Computed values

We ran r2SCAN on a neutral missing magnesium atom (VMg) in AgMgCsSe2 in C2/m (pure-element reservoirs, 30-atom supercell) and found that its E_f is 4.21 eV. We ran MACE-MPA-0 (machine-learned potential) on substitutional titanium on the scandium site (TiSc) in Au4Sc2MgSr in R-3m (on 1 of 8 sublattice sites) and found that its ΔE_sub is 1.05 eV. When Ti2HfTe3 in P-62c is calculated with PET-OMat-S (machine-learned potential), the G_VRH is 60.82 GPa, the VRH Young's modulus is 149.4 GPa, the highest zone-center phonon frequency of the computed cell is 243.9 cm⁻¹, the ΔE_mix vs. P-6m2 TiTe and P-6m2 HfTe is 10.69 meV per atom, the polycrystalline Poisson's ratio ν (Hill average) is 0.228 and the polycrystalline longitudinal sound velocity is 4.599 km s⁻¹. When substitutional aluminum on the tin site (AlSn) (site 1 of 2) in Sn3ZrSe8 in P2/m (on 1 of 9 sublattice sites) is calculated with rVV10, the N(E) within ~0.4 eV of E_F is 0.386 states/eV per atom. We ran PBEsol on the (11-20) surface of La2GaAl2Ge in P-6m2 (8.6 Å film) and found that its E_surf is 1.31 J/m^2. When substitutional lead on the tin site (PbSn) in ordered Sn0.2Si0.8 in Imm2 (on 1 of 10 sublattice sites) is calculated with r2SCAN, the unit cell dimension a is 4.003 Å, the b is 20.10 Å, the lattice parameter c is 5.662 Å, the average nearest-neighbor distance at the 4-coordinate dopant site is 2.620 Å and the change in average atomic volume is 0.293 %. When AgNbHf2 in P4/mmm is calculated with PBEsol, the lowest zone-center optical phonon frequency (negative if imaginary) is 92.69 cm⁻¹. We ran r2SCAN on a (101) film of AgTiZr (t ≈ 10 Å, outermost Ag atoms replaced with Li) and found that its N(E) within ~0.2 eV of E_F is 0.815 states/eV per atom, its spin polarization near E_F is 14.59 % and its largest single-site spin moment (m_max) is 1.140 Bohr magnetons. When the (110) facet of full-Heusler GaCo2V (thickness t = 6.0 Å) is calculated with LDA (remark: doubtful: it includes the strain energy of another functional's geometry), the E_surf is 2.58 J/m^2. When the (111) facet of Ni6Y2B in Fm-3m (thickness t = 13.4 Å) is calculated with WC (remark: doubtful: it includes the strain energy of another functional's geometry), the E_surf is 1.46 J/m^2. When substitutional mercury on the silver site (HgAg) in MnAgBr3 in C2/m (25% Hg doping) is calculated with mTASK, the net magnetic moment of the simulation cell (spin only) is 21 Bohr magnetons and the largest single-site spin moment (m_max) is 4.669 Bohr magnetons. When substitutional lead on the aluminum site (PbAl) (site 2 of 4) in ordered In0.125Ga0.375Al0.5P in R3m (on 1 of 12 sublattice sites) is calculated with HSE06, the calculated E_LUMO − E_HOMO is 0.000 eV.